- cyclo[C(CHCH)CHCHCHCHCH]* on Ru(10-11): rev-vdW-DF2 shortest C–Ru bond length between adsorbate and surface 2.06 Å, longest C-C bond length in the adsorbate 1.46 Å
- amorphous In-Zn oxide (In:Zn = 1:1), O atom (of a hydroxyl; neighbours Zn at 2.11 Å (which has 5 O), In at 2.19 Å (6 O), In at 2.40 Å (6 O); H at 0.972 Å; 0.97 Å from the defect) at interstitial H (charge -1; as a hydroxyl; nearest metals Zn at 2.2 Å, Zn at 2.4 Å, In at 2.6 Å, In at 2.6 Å and In at 2.7 Å): r2SCAN ΔSCF (remark: a learned potential made the glass; metals trap two of the electrons, and in HSE06 such forms are almost never as stable as charge +1; includes a lasting rearrangement of the glass; without the cell's charged background, about 0.2 eV higher per unit of positive charge) O 1s BE shift vs. mean O BE of the defect-free film 0.46 eV
- the gas-phase reaction BH2(OMe) → BH2 + OMe: r2SCAN-D4//PBE0-D3(BJ) (remark: not checked against measurements) bond dissociation enthalpy (BDE) at 298 K 554.1 kJ/mol
- interstitial molecular O2 in amorphous gallium zinc oxide (Ga:Zn = 1:2), charge -1, as a superoxide ion, with O bonded to Zn at 2.05 Å, and O bonded to Zn at 2.16 Å: DFT (r2SCAN) (remark: a learned potential made the glass) oxygen–oxygen bond length 1.329 Å, highest harmonic vibrational frequency of the defect atoms (host fixed) 1171 1/cm, mean atoms-in-molecules (AIM) charge of that oxygen -0.38 e